DFT results

LAK ΔSCF on r2SCAN geometries predicts that an O atom (of a hydroxyl; neighbours Ga at 1.88 Å (which has 4 O), In at 2.21 Å (5 O); H at 0.975 Å; 0.97 Å from the defect) at interstitial H (charge -1; as a hydroxyl; nearest metals Ga at 2.4 Å, Ga at 2.5 Å, Ga at 2.8 Å, In at 2.9 Å and In at 3.2 Å) in amorphous In-Ga-O with In:Ga = 1:2 (remark: a learned potential made the glass; metals trap two of the electrons, and in HSE06 such forms are almost never as stable as charge +1; includes a lasting rearrangement of the glass; without the cell's charged background, about 0.2 eV higher per unit of positive charge) has a ΔBE(O 1s) relative to the O mean in the defect-free film of 1.33 eV. PBEsol ΔSCF on HSE06 geometries gives an O atom (bonded to 1 P at 1.64 Å and 1 Si at 1.64 Å with an angle of 152°; bonded to the added P; 0.7 Å into the Si from the interface) at a Si dangling bond (backed by two Si and one O) with P in place of the Si (charge 0; 1.1 Å into the Si from the interface) in a stack of SiO$_2$-on-silicon system with (001) substrate orientation (remark: atoms' shifts narrowly missed their lab check; one small model of the interface) a change in the same atom's O 1s binding energy on introducing the defect of 0.19 eV, an initial-state contribution to the O 1s core-level shift relative to the same atom without the defect of 0.43 eV and a core-hole screening contribution to the O 1s shift with respect to the same atom in the absence of the defect of -0.24 eV. HSE06 ΔSCF predicts that an O atom (bonded to 3 Hf at 1.98 to 2.16 Å; 1.6 Å from the defect's centre; 0.9 Å into the amorphous HfO2 from the SiO2/HfO2 interface nearest the channel's upper face) at an O vacancy (charge 0; 1.6 Å into the amorphous HfO2 from the SiO2/HfO2 interface nearest the channel's upper face) in a stack of HfO$_2$/SiO$_2$/(001) Si heterostructure (remark: atoms' shifts narrowly missed their lab check; one small model of the interface; atoms move off their sites; the defect has rebonded away from its first site) has a change in the same atom's O 1s binding energy on introducing the defect of -0.73 eV. LAK ΔSCF on r2SCAN geometries predicts that an O atom (bonded to 1 Si at 1.68 Å, 2 Hf at 2.18 to 2.26 Å and 1 Ti at 2.34 Å; bonded to the added Si; 2.3 Å into the monoclinic HfO2(010) from the electrode's outer plane) at Si on Hf's site (3.1 Å into the monoclinic HfO2(010) from the electrode's outer plane) in a stack of monoclinic HfO2(010) between TiN(001) electrodes (remark: atoms' shifts narrowly missed their lab check; one small model of the interface; the stack has a lower, rebuilt form; includes a wider rearrangement of the stack) has a change in the same atom's O 1s binding energy on introducing the defect of 1.30 eV. HSE06 ΔSCF on r2SCAN geometries gives an O atom (neighbours Ga at 1.87 Å (which has 4 O), Ga at 1.88 Å (4 O), Ga at 1.92 Å (4 O); 2.9 Å from the defect) at an O vacancy (charge 0; the missing O was bonded to 1 In and 2 Ga; nearest metals Ga at 1.6 Å, In at 1.7 Å, Ga at 2.8 Å, Ga at 3.2 Å and Ga at 3.6 Å) in In-Ga-Zn oxide (amorphous, 2:3:1 metal atomic ratio) (remark: not checked against measurements; a learned potential made the glass; includes a lasting rearrangement of the glass) a ΔBE(O 1s) relative to the O mean in the defect-free film of 1.30 eV. r2SCAN ΔSCF on HSE06 geometries predicts that an O atom (bonded to 3 Ga at 1.96 to 2.03 Å; 0.1 Å from the defect's centre; 1.3 Å into the GaN from the interface at the Ga face (0001) of GaN) at an N vacancy (charge +1; 1.3 Å into the GaN from the interface at the Ga face (0001) of GaN) in a stack of SiO$_2$ on polar-face GaN (remark: atoms' shifts narrowly missed their lab check; one small model of the interface; atoms move off their sites) has a change in the same atom's O 1s binding energy on introducing the defect of 1.72 eV. PBEsol ΔSCF on HSE06 geometries predicts that an O atom (bonded to 1 C at 1.47 Å and 1 Si at 1.65 Å with an angle of 128°; 5.0 Å from the defect's centre; 1.2 Å into the amorphous SiO2 from the interface) at an O vacancy (charge 0; 0.3 Å into the amorphous SiO2 from the interface) in a stack of 4H-SiC(1-100)/SiO$_2$ interface structure (remark: atoms' shifts narrowly missed their lab check; one small model of the interface) has an O 1s core-level shift with respect to the mean binding energy in the interior of a-SiO$_2$ without the defect of -0.28 eV, an initial-state contribution to the O 1s core-level shift relative to the mean line position inside defect-free amorphous SiO$_2$ of 0.64 eV and a screening contribution to the O 1s binding-energy shift with respect to the average inside the a-SiO$_2$ without the defect of -0.92 eV. r2SCAN ΔSCF on HSE06+D3(BJ) geometries gives an O atom (bonded to 2 Al at 1.70 to 1.71 Å with an angle of 111°; 0.0 Å from the defect's centre; 1.6 Å into the amorphous Al2O3 from the interface) at an O dangling bond (backed by two Al) (charge -1; 1.6 Å into the amorphous Al2O3 from the interface) in a stack of a-Al$_2$O$_3$/ML-MoS$_2$ (remark: atoms' shifts narrowly missed their lab check; one small model of the interface) an O 1s core-level shift with respect to the mean binding energy in the interior of a-Al$_2$O$_3$ without the defect of -2.41 eV. r2SCAN ΔSCF predicts that an O atom (of a hydroxyl; neighbours Zn at 2.07 Å (which has 4 O), In at 2.14 Å (5 O); H at 0.994 Å; 0.99 Å from the defect) at interstitial H (charge -1; as a hydroxyl; nearest metals Zn at 2.5 Å, In at 2.6 Å, In at 2.9 Å, In at 2.9 Å and In at 3.0 Å) in amorphous In-Zn-O with In:Zn = 5:1 (remark: a learned potential made the glass; it may ionize in a larger cell; metals trap two of the electrons, and in HSE06 such forms are almost never as stable as charge +1; without the cell's charged background, about 0.2 eV higher per unit of positive charge) has a ΔBE(O 1s) relative to the O mean in the defect-free film of 0.88 eV. HSE06 ΔSCF on r2SCAN geometries predicts that an O atom (neighbours Ga at 1.86 Å (which has 5 O), Zn at 2.01 Å (4 O), In at 2.08 Å (5 O)) in In-Ga-Zn oxide (amorphous, 2:1:2 metal atomic ratio) (quenched sample no. 5, free of defects) (remark: not checked against measurements; a learned potential made the glass) has a ΔBE(O 1s) relative to the O mean in the defect-free film of -0.17 eV. r2SCAN ΔSCF on HSE06 geometries predicts that an O atom (bonded to 4 Al at 1.81 to 2.11 Å; 3.9 Å into the amorphous Al2O3 from the interface) in a stack of amorphous HfO$_2$ on an amorphous Al$_2$O$_3$ substrate (remark: atoms' shifts narrowly missed their lab check; one small model of the interface) has a core-level shift (CLS) of O 1s from its mean binding energy at interior sites of the amorphous Al$_2$O$_3$ of 0.59 eV. PBEsol ΔSCF on HSE06 geometries predicts that an O atom (bonded to 3 Hf at 2.01 to 2.17 Å; 3.9 Å from the defect's centre; 3.0 Å into the amorphous HfO2 from the interface) at an O vacancy with added 2 F (charge 0; 0.3 Å into the amorphous HfO2 from the interface) in a stack of amorphous HfO$_2$ on an amorphous InGa$_3$Zn$_2$O$_8$ substrate (remark: atoms' shifts narrowly missed their lab check; one small model of the interface) has a change in the same atom's O 1s binding energy on introducing the defect of -0.54 eV, an initial-state contribution to the O 1s core-level shift relative to the same atom without the defect of -0.54 eV and a core-hole screening contribution to the O 1s shift with respect to the same atom in the absence of the defect of 0.00 eV. r2SCAN ΔSCF predicts that an O atom (neighbours Ga at 1.84 Å (which has 4 O), Zn at 2.03 Å (4 O), Zn at 2.09 Å (4 O), Zn at 2.17 Å (3 O); 2.99 Å from the defect) at an O vacancy holding one H (charge +1; as H on metal; the missing O was bonded to 1 Ga and 2 Zn; nearest metals Zn at 1.7 Å, Zn at 1.8 Å, Ga at 2.9 Å, Zn at 3.0 Å and Zn at 3.5 Å) in amorphous Ga-Zn-O with Ga:Zn = 1:5 (remark: not checked against measurements; a learned potential made the glass; without the cell's charged background, about 0.2 eV higher per unit of positive charge) has a ΔBE(O 1s) relative to the O mean in the defect-free film of -0.01 eV. HSE06 ΔSCF on r2SCAN geometries gives a random atom in amorphous In-Ga-O with In:Ga = 3:1 (no defects) (remark: not checked against measurements; a learned potential made the glass) a mean O 1s core-level binding-energy shift over the 11 sites bonded to 3 In (relative to the O mean in the defect-free film) of -0.30 eV, an O 1s XPS binding energy shift from the oxygen average of the defect-free film, mean of the 16 sites coordinated to 3 In and 1 Ga of 0.33 eV, a mean O 1s core-level binding-energy shift over the 11 sites bonded to 4 In (relative to the O mean in the defect-free film) of 0.08 eV and an O 1s XPS binding energy shift from the oxygen average of the defect-free film, mean of the 8 sites coordinated to 1 In and 2 Ga of 0.03 eV. r2SCAN ΔSCF on HSE06 geometries predicts that an O atom (bonded to 1 H at 1.03 Å, 1 Si at 1.63 Å and 1 Hf at 2.17 Å; bonded to the added H; 0.8 Å into the amorphous SiO2 from the interface) at interstitial H (charge +1; 0.6 Å into the amorphous SiO2 from the interface) in a stack of HfO$_2$ (monoclinic, (001) orientation) on SiO$_2$ (amorphous) (remark: atoms' shifts narrowly missed their lab check; one small model of the interface; includes this model's interface dipole) has an O 1s binding energy shift with respect to the average peak position within the monoclinic HfO$_2$ without the defect of 2.58 eV. r2SCAN ΔSCF gives an O atom (neighbours Zn at 1.82 Å (which has 3 O), Zn at 1.93 Å (4 O), Zn at 1.95 Å (5 O); 3.61 Å from the defect) at an O vacancy (charge +2; the missing O was bonded to 2 Ga and 2 Zn; nearest metals Zn at 2.1 Å, Ga at 2.5 Å, Ga at 2.6 Å, Ga at 2.6 Å and Zn at 2.7 Å) in amorphous Ga-Zn-O with Ga:Zn = 1:2 (remark: not checked against measurements; a learned potential made the glass; without the cell's charged background, about 0.2 eV higher per unit of positive charge) a ΔBE(O 1s) relative to the O mean in the defect-free film of -0.94 eV. r2SCAN ΔSCF on HSE06 geometries gives an O atom (bonded to 2 Zn at 1.92 to 2.20 Å and 2 In at 2.19 Å; 2.5 Å from the defect's centre; 3.2 Å into the amorphous In3GaZn2O8 from the interface) at an O vacancy (charge +2; 5.2 Å into the amorphous In3GaZn2O8 from the interface) in a stack of amorphous Al$_2$O$_3$ on an amorphous In$_3$GaZn$_2$O$_8$ substrate (remark: atoms' shifts narrowly missed their lab check; one small model of the interface; includes a wider rearrangement of the stack) an O 1s core-level shift with respect to the mean binding energy in the interior of a-In$_3$GaZn$_2$O$_8$ without the defect of 0.50 eV. LAK ΔSCF on r2SCAN geometries gives an O atom (of a hydroxyl; neighbours Ga at 1.87 Å (which has 4 O), In at 2.25 Å (6 O); H at 0.971 Å; 0.97 Å from the defect) at interstitial H (charge +1; as a hydroxyl; nearest metals Ga at 2.3 Å, In at 2.8 Å, Ga at 3.0 Å, Zn at 3.1 Å and Ga at 3.2 Å) in In-Ga-Zn oxide (amorphous, 1:4:1 metal atomic ratio) (remark: a learned potential made the glass; includes a lasting rearrangement of the glass; without the cell's charged background, about 0.2 eV higher per unit of positive charge) a ΔBE(O 1s) relative to the O mean in the defect-free film of 1.56 eV. r2SCAN ΔSCF predicts that an O atom (neighbours Zn at 1.92 Å (which has 4 O), Zn at 2.00 Å (5 O), In at 2.02 Å (4 O); 2.41 Å from the defect) at an O vacancy with one H 2.9 Å away (charge -1; as H on metal; the missing O was bonded to 1 Ga and 2 Zn; the metals nearest to the vacant site are Ga at 1.5 Å, Zn at 1.7 Å, Zn at 1.8 Å, Zn at 2.7 Å and Ga at 3.3 Å) in amorphous In-Ga-Zn oxide (In:Ga:Zn = 1:3:6) (remark: not checked against measurements; a learned potential made the glass; metals trap two of the electrons, and in HSE06 such forms are almost never as stable as charge +1; without the cell's charged background, about 0.2 eV higher per unit of positive charge) has a ΔBE(O 1s) relative to the O mean in the defect-free film of -0.67 eV. HSE06 ΔSCF predicts that an O atom (bonded to 1 Zr at 1.91 Å and 1 Hf at 1.95 Å with an angle of 154°; 2.2 Å from the defect's centre; 0.8 Å into the orthorhombic Hf0.5Zr0.5O2 from the interface) at an O vacancy (charge +2; 3.0 Å into the orthorhombic Hf0.5Zr0.5O2 from the interface) in a stack of orthorhombic Hf$_{0.5}$Zr$_{0.5}$O$_2$(100) slab supported on non-crystalline SiO$_2$ (remark: atoms' shifts narrowly missed their lab check; one small model of the interface; the alloy is an ordered stand-in) has a change in the same atom's O 1s binding energy on introducing the defect of 0.42 eV. r2SCAN ΔSCF on r2SCAN+rVV10 geometries gives an O atom (in CH3O; bonded to C, and to 3 Ti of the surface) of reacted MeOH (split into CH3O (on Ti) and H (on Ti)) on clean Ti(0001) (coverage 0.84 × 10¹⁴ cm⁻²) (remark: not checked against measurements; other products may be lower) a core-level O 1s binding-energy shift (relative to O bonded to H and C in gaseous MeOH, after adding the adsorbate-free surface's work function) of -2.12 eV, an initial-state part of the O 1s shift (relative to O bonded to H and C in gaseous MeOH, after adding the adsorbate-free surface's work function) of 2.19 eV and a final-state (screening) part of the O 1s shift (relative to O bonded to H and C in gaseous MeOH, after adding the adsorbate-free surface's work function) of -4.31 eV. PBEsol ΔSCF on HSE06 geometries predicts that an O atom (bonded to 2 Si at 1.65 to 1.66 Å with an angle of 144°; 5.8 Å from the defect's centre; 0.1 Å into the Si0.75Ge0.25 from the Si0.75Ge0.25/SiO2 interface at the channel's upper face) at interstitial H (charge 0; spin moment 1 μB; 1.4 Å into the amorphous SiO2 from the Si0.75Ge0.25/SiO2 interface at the channel's upper face) in a stack of HfO$_2$ with an interfacial layer of SiO$_2$ on Si$_{0.75}$Ge$_{0.25}$(001) strained to match silicon (remark: atoms' shifts narrowly missed their lab check; one small model of the interface; the alloy is an ordered stand-in; the mean of any spin-split line) has a change in the same atom's O 1s binding energy on introducing the defect of -0.04 eV. RPBE ΔSCF on r2SCAN+rVV10 geometries predicts that an O atom (bonded to 3 Pd of the surface) of reacted O3 (split into O2 (on Pd) and O (on Pd)) on clean Pd(111) (coverage 0.95 × 10¹⁴ cm⁻²) (remark: not checked against measurements; other products may be lower) has an O 1s XPS BE shift (ref. O bonded to O in O$_3$ gas, adsorbate-free surface WF added) of -6.93 eV. LAK ΔSCF on r2SCAN geometries predicts that an O atom (neighbours Ga at 1.88 Å (which has 4 O), Ga at 1.92 Å (4 O), In at 2.25 Å (5 O); H at 2.25 Å; 2.25 Å from the defect) at interstitial H (charge -1; as H on metal; nearest metals Ga at 1.7 Å, In at 1.8 Å, Ga at 2.3 Å, In at 2.8 Å and Ga at 3.6 Å) in amorphous In-Ga oxide (In:Ga = 1:5) (remark: not checked against measurements; a learned potential made the glass; usually not the lowest form at this charge; without the cell's charged background, about 0.2 eV higher per unit of positive charge) has a ΔBE(O 1s) relative to the O mean in the defect-free film of -0.40 eV. r2SCAN ΔSCF on r2SCAN+rVV10 geometries predicts that an O atom (bonded to H and C, and to La of the surface; accepting 2 H bonds from O, donating an H bond to O) of intact adsorbed iPrOH on hydroxylated hexagonal La$_2$O$_3$(0001) surface at a coverage of 10.0 OH nm⁻² (coverage 0.83 × 10¹⁴ cm⁻²) (remark: its lab check passed, but had no case like this; one of several forms of this termination; the surface is metastable, as it has a lower form; the substrate's O line converged slowly; a little less sure, as it converged slowly) has an O 1s core-level shift with respect to the substrate line of 3.74 eV and a final-state term of ΔE$_B$(O 1s) relative to the substrate peak of 1.58 eV. r2SCAN ΔSCF on r2SCAN+rVV10 geometries predicts that an O atom (in FeHO; bonded to H and Fe; accepting an H bond from O) of the adsorbed product of the step O-Fe(C5H5)* + H2O → O-Fe(OH)* + CpH (earlier: FeCp2 binds at O-H and loses Cp as CpH) on OH-terminated α-cristobalite SiO$_2$(101) bearing 4.9 single Si–OH groups per square nanometer (coverage 0.61 × 10¹⁴ cm⁻²) (remark: not checked against measurements; the product may have lower forms) has an O 1s binding energy shift relative to O bonded to 2 H in gas-phase H$_2$O of -2.79 eV, an O 1s XPS shift due to initial-state effects, relative to O with 2 bonded H neighbors in H$_2$O vapor of -0.29 eV and a core-hole screening part of the O 1s CLS relative to O coordinated to 2 H in an isolated H$_2$O molecule of -2.50 eV. HSE06 ΔSCF predicts that an O atom (bonded to 1 H at 0.98 Å and 2 Al at 1.86 to 1.93 Å; bonded to the added H; 2.3 Å into the amorphous Al2O3 from the interface) at an O vacancy with added 2 H (charge +2; 1.0 Å into the amorphous Al2O3 from the interface) in a stack of Al$_2$O$_3$-on-silicon system with (001) substrate orientation (remark: atoms' shifts narrowly missed their lab check; one small model of the interface; includes a wider rearrangement of the stack; the passivant doesn't stay bonded at the defect) has a change in the same atom's O 1s binding energy on introducing the defect of 2.59 eV. r2SCAN ΔSCF on HSE06 geometries predicts that an O atom (bonded to 1 H at 0.98 Å, 1 Zn at 1.96 Å and 1 Ga at 1.99 Å; bonded to the added H; 1.7 Å into the amorphous InGaZnO4 from the interface) at Cu on Ga's site with added H (charge 0; spin moment 1 μB; 1.5 Å into the amorphous InGaZnO4 from the interface) in a stack of amorphous Al$_2$O$_3$ on an amorphous InGaZnO$_4$ substrate (remark: atoms' shifts narrowly missed their lab check; one small model of the interface; the mean of any spin-split line; includes a wider rearrangement of the stack) has an O 1s core-level shift with respect to the mean binding energy in the interior of a-InGaZnO$_4$ without the defect of 1.54 eV. r2SCAN ΔSCF on r2SCAN+rVV10 geometries predicts that an O atom (bonded to O and 2 Zn of the surface) of adsorbed atomic O on hydroxylated (0001) surface of wurtzite ZnO with 5.6 bridging OH groups per nm² (coverage 0.92 × 10¹⁴ cm⁻²) (remark: not checked against measurements; the slab has an unscreened polarization field; a bond of the surface opens; less sure, as electrons probably drifted into a level that the hole pulls down) has an O 1s binding energy shift relative to O bonded to 2 H in gas-phase H$_2$O of -5.15 eV and a core-hole screening part of the O 1s CLS relative to O coordinated to 2 H in an isolated H$_2$O molecule of -3.94 eV. HSE06 ΔSCF on r2SCAN+rVV10 geometries predicts that a surface O atom (bonded to 2 Al, and to Ga of the adsorbate; accepting an H bond from O; level with the adsorbate-free surface's top heavy atom) beside the adsorbed product of the step O-H* + GaMe3 → O-GaMe2* + CH4 on hydroxylated α-Al$_2$O$_3$(0001) slab carrying 15.3 bridging OH groups per square nanometer of surface (coverage 0.73 × 10¹⁴ cm⁻²) (remark: its lab check passed, but had no case like this; the product may have lower forms) has an O 1s core-level shift with respect to the substrate line of -0.45 eV. HSE06 ΔSCF on r2SCAN+rVV10 geometries predicts that an O atom (in C2H5O; bonded to C, and to Zr of the surface; accepting an H bond from O) of reacted EtOH (split into C2H5O (on Zr) and H (on O)) on bare monoclinic-phase ZrO$_2$ (001) substrate (coverage 0.93 × 10¹⁴ cm⁻²) (remark: not checked against measurements; the surface is metastable, as it has a lower form; other products may be lower) has an O 1s CLS vs. O bonded to H and C in gas-phase ethanol of -2.22 eV. r2SCAN ΔSCF predicts that an O atom (bonded to 1 Al at 1.93 Å, 2 Hf at 2.10 to 2.16 Å and 1 Mo at 2.33 Å; bonded to the added Al; 1.6 Å into the monoclinic HfO2(010) from the electrode's outer plane) at Al on Mo's site (in the electrode's outer plane) in a stack of m-HfO$_2$(010) sandwiched by Mo(110) electrodes (remark: atoms' shifts narrowly missed their lab check; one small model of the interface; the shift's zero is unsure by a few tenths of an eV) has an O 1s core-level shift relative to the mean binding energy 3 to 5.5 Å from the metal in defect-free monoclinic HfO$_2$(010) of -0.16 eV.